Calculated properties

| Compound | Symmetry | System | Method | Remark | Result |
|---|---|---|---|---|---|
| beta-Si3N4 | - | H(i)–B(Si) center, net spin 0 μB at charge 0 and 1 μB at charge -1, in a metastable form at charge -1 | HSE06 | it has rearranged away from the named sites; one charge is never the lowest (negative U); from an extrapolated curve; such values missed their lab check | energy released on relaxing charge state -1 from the equilibrium geometry of charge state 0 to its own 1.12 eV |
| gas-phase ion-pair formation e⁻ + MoCl2(NMe2) → MoCl(NMe2)⁺ + Cl⁻ + e⁻ | - | - | r2SCAN-D4//ωB97X-D3(BJ) | not checked against measurements | Eth (thermochemical, 0 K) 7.57 eV |
| Cl adatom on Ru(0001) | - | - | optB88-vdW//rev-vdW-DF2 | the same calculation in rev-vdW-DF2 missed its lab check | adsorption energy, with more negative values meaning stronger binding -3.94 eV; formation energy referenced to gas-phase HCl and H2 -1.73 eV |
| alpha-quartz SiO2 | P3221 | Pd(Si) center, in its lowest form at each charge | HSE06 | the spin is unsure; not checked against measurements | (+/0) thermodynamic transition level above the valence band edge 0.84 eV; pressure coefficient of the (+1/0) charge transition level with respect to the valence band edge 53 meV/GPa; linear pressure coefficient of E_CBM − ε(+1/0) 53 meV/GPa |
| surface reaction Si2H6_ads → SiH3SiH2_ads + H_ads on Mo(110) with 8.9 × 10¹⁴ cm⁻² of preadsorbed Cl | - | 1.12 nm² cell | r2SCAN+rVV10//rev-vdW-DF2 | not checked against measurements; an adsorbed state may be short-lived; the layer rearranges into a higher form than its reference, and a lower one may exist | reaction energy at infinite separation of the adsorbed species -0.04 eV |
| gaseous RuCp⁻ | - | quintet, anion of: (cyclopentadienyl)ruthenium | PBE0-D3(BJ)//ωB97X-D3(BJ) | a ground state's spin is unsure | electronic energy of the triplet state with respect to the quintet state 0.07 eV |
| amorphous HfO2 on amorphous InGaZnO4 | - | Hf atom (bonded to 6 O at 1.98 to 2.43 Å and 1 F at 2.29 Å; bonded to the added F; 2.2 Å into the amorphous HfO2 from the interface) at an O vacancy with added 2 F (charge 0; 0.8 Å into the amorphous HfO2 from the interface) in a stack | HSE06 | one small model of the interface; includes a wider rearrangement of the stack; atoms move off their sites | net charge on Hf from ground-state IAO population analysis 1.49 e |
| InAs:Al (F-43m, [Al] = 1.1×10²¹ cm⁻³, 6.25% of the In sublattice) | - | periodic array of neutral dopants, at the undoped r2SCAN+rVV10 lattice, no spin-orbit coupling | r2SCAN | not checked against measurements | VBM energy of the doped crystal relative to the pristine VBM, after alignment at the host cores -0.041 eV; unfolded weight at the valence band edge Ev 97 %; atom-projected weight of Al at the valence band edge EV 0.6 %; CBM energy of the doped crystal relative to the pristine CBM, after alignment at the host cores 0.023 eV; retained spectral weight at the conduction band minimum (CBM) 100 %; Al-projected weight of the conduction-band edge 2.1 % |
| hydroxylated m-ZrO2(-111) surface at a bridging OH coverage of 4.5 nm⁻² | - | band of the bend of OH bonded to Hf and Zr (the highest in wavenumber of 3 such; one mode per cell) at the reacting site after the step O-H* + HfCl4 → O-HfCl3* + HCl, 1.3 nm² cell | rev-vdW-DF2 | such values missed their lab check in r2SCAN+rVV10; the product may have lower forms | harmonic wavenumber 754 cm⁻¹ |
| the CsCl-type RhAl(110) / 7 atomic planes of Ti-terminated rock-salt TiN(111) / CsCl-type RhAl(110) junction | - | listed from the bottom up, matched at 6:10:6 surface cells, strained by up to 1.7%, each crystal's close-packed rows turned from the last one's by 19° then 19° | PBEsol + Landauer transport | the same calculation in r2SCAN missed its lab check on sharp joins of pure metals; an idealized interface | area-normalized resistance 7.49 fΩ m²; average probability of electron reflection 75.6 %; Landauer conductance per unit area 0.1010 ×10¹⁵ S/m² |
| diamond cubic Si | - | Cl(i)–S(Si) center, net spin 0 μB at charge +1 and 1 μB at charge 0 | HISS | it has rearranged away from the named sites; this method missed its lab check | (+/0) thermodynamic transition level above the valence band edge 1.16 eV; (+/0) thermodynamic transition level below the conduction band edge 0.27 eV |
| unsupported (-201) thin film of β-phase (C2/m) Ga2O3 with a thickness of 6 cation layers | - | indexed on a 12.2 × 3.0 × 5.8 Å cell, 2×1 cell, with 1 × (3 O replaced by 2 N) on each face per 45 Å² cell | r2SCAN+rVV10 | not checked against measurements | Δd_1,2/d_bulk (cation layers counted from the surface, average of both surfaces) -6.7 %; Δd_2,3/d_bulk (cation layers counted from the surface, average of both surfaces) -2.4 %; Δd_3,4/d_bulk (cation layers counted from the surface, average of both surfaces) 2.6 % |
| amorphous InGaZnO_x (In/Ga/Zn molar ratio 2/1/2) | - | mean spectrum of 32 random O atoms, defect-free, 1 eV broadening, energy scale calibrated to ZnO's measured peak | r2SCAN with half a core hole | such values missed their lab check; a learned potential made the glass | oxygen K-edge photoabsorption onset (defined by σ reaching 0.25 Mb) 531.68 eV; centroid energy of the O K-edge absorption spectrum between 528 and 548 eV 538.72 eV; energy position of peak 1 of 2 in the O K-edge X-ray absorption near-edge structure 534.7 eV; photon energy of O K-edge absorption peak 2 of 2 537.5 eV |
| bare W(110) | - | Mo(C6H6)2 adsorbed on a full inhibitor layer of acetylacetone (enol) (bound by Hacac → C5H7O2* + ½ H2; 2.7 per nm²), 1.48 nm² cell, gas at 10 Pa | transition-state theory on rev-vdW-DF2//r2SCAN+rVV10 | not checked against measurements; a structure isn't fully relaxed; with estimated vibrations | base-10 logarithm of the equilibrium fractional coverage of the intact adsorbate at 250 °C, without reactions -8.0 |
| fluorite-type CoSi2 | - | Au(Co) center | r2SCAN | not checked against measurements | principal value of the isotropic elastic dipole tensor, P (positive = expansive) 14.6 eV |
| amorphous InGaZnO4 with 6.9 OH per nm² | - | surface O atom (bonded to H and 2 Zn, and to Si of the adsorbate; 1.7 Å below the adsorbate-free surface's top heavy atom) beside intact adsorbed SiCl4, coverage 0.86 per nm² | r2SCAN on r2SCAN+rVV10 geometries | one small patch, and a learned potential made the glass; the surface is metastable, as it has a lower form; at best metastable, as a reacted form is lower | Bader atomic charge q(O) in the electronic ground state -1.43 e; O Bader charge (core-hole state, incl. hole charge) -0.92 e |